Calculated properties

Within HSE06 on r2SCAN geometries, an O atom (bonded to 1 Ga and 2 Zn; 3.00 Å from the defect) at interstitial H (charge -1; as H on metal; nearest metals Ga at 1.6 Å, In at 2.3 Å, Zn at 2.7 Å, Ga at 3.0 Å and Ga at 3.0 Å) in amorphous InGaZnO4 of low density (4.75 g/cm³) (remark: such values missed their lab check; a learned potential made the glass; usually not the lowest form at this charge; includes a lasting rearrangement of the glass) is found to have an electric quadrupole coupling constant C_Q of the O-17 nucleus of 4.92 MHz.